Simulation summary

r2SCAN meta-GGA gives tetragonal TaMn₄Pt₁₅ (P4/mmm) a μ_0M_s of 0.73 T and a Fermi-level spin polarization of 18 %.